crystal, space group, case, method, remark, result
NiSi2, Fm-3m, B on Ni's site, LAK + defect scattering theory, not checked against measurements; the real crystal may never be dilute in its defects, dilute-limit defect resistivity per at.% 23.7 μΩ cm per at.%
the gas-phase reaction SiI(OMe)3 → SiI(OMe)2 + OMe, -, -, a collision-limit estimate on CCSD(T)//PBE0-D3(BJ), not checked against measurements, "log10(k∞,max/s⁻¹) at 200 °C -35.9; log10(k∞,max/s⁻¹) at 300 °C -26.2; log10(k∞,max/s⁻¹) at 400 °C -19.4"
otherwise clean 2×1-reconstructed Ge(001) with the first atom's dimer partner replaced by one B atom, -, "reaction Cl* + H* → HCl(g) (recombinative desorption) at neighbouring atoms of two dimers in one row (Ge-Cl and Ge-H), slab model with a 2.56 nm² lateral cell", transition-state theory on RPBE//r2SCAN+rVV10, r2SCAN+rVV10 missed its lab check on barriers; the products lie above the transition state, "log₁₀ of the first-order rate constant for barrier crossing at 300 °C, in s⁻¹ 1.1; log₁₀ of the first-order rate constant for barrier crossing at 400 °C, in s⁻¹ 2.9; log₁₀ of the first-order rate constant for barrier crossing at 500 °C, in s⁻¹ 4.2"
the reaction 1/2 [RhCl(PF3)2]2(g) + 1/2 SiH4(g) → Rh(s) + 2 PF3(g) + 1/2 SiCl2(g) + H2(g), -, -, RPBE//rev-vdW-DF2, "this method missed its lab check, putting depositions too far uphill", electronic energy of reaction 0.87 eV; reaction Gibbs energy at 200 °C with all gaseous species at partial pressures of 1 bar -1.15 eV; reaction Gibbs energy at 300 °C with all gaseous species at partial pressures of 1 bar -1.53 eV; reaction Gibbs energy at 400 °C with all gaseous species at partial pressures of 1 bar -1.90 eV